Calculations on a (010)-oriented surface of orthorhombic In5Rh2Ba (space group Immm) (d_slab = 15.6 Å) with r2SCAN yield a surface energy σ of 0.88 J m-2.